DFT results

We ran r²SCAN on Ir on W's site in W (Im-3m) (remark: the same calculation in PBEsol missed its lab check) and found that its relaxation volume is -1.3 Å³, its slope of the formation energy with tensile biaxial strain in the (110) plane is 32 meV/% and its slope of the formation energy with tensile strain under uniaxial stress along [100] is 13 meV/%.
When an F atom (bonded to C of the surface) of reacted ClF3 (split into ClF (with no bond to the surface), CH3F (with CH3 from the slab, with no bond to the surface) and F (on Si)) on α-cristobalite SiO2(101) with a surface Si–CH3 density of 4.9 nm⁻² (θ = 0.61 nm⁻²) is calculated with r2SCAN+rVV10 (remark: other products may be lower), the bond length F-C (to the surface) is 1.39 Å and the height above the adsorbate-free surface's top heavy atom is 1.2 Å.
We ran GGA-PBEsol on Zr-doped wurtzite Zn0.67Mg0.33O with Zr on 2.08% of cation sites and charge-compensating vacancies on 2.08% of cation sites (no applied stress, one SQS realization with cell contents Zn30Mg16ZrO48) (remark: not checked against measurements) and found that its electromechanical coupling kt² is 18.8 %.
We ran ωB97M-V//ωB97X-D3(BJ) on the reaction CF3CH2OH(g) + e⁻ → CF3CH2(g) + OH⁻(g) (parent molecule: 2,2,2-trifluoroethanol) (remark: not checked against measurements) and found that its thermochemical threshold energy at 0 K is 2.33 eV.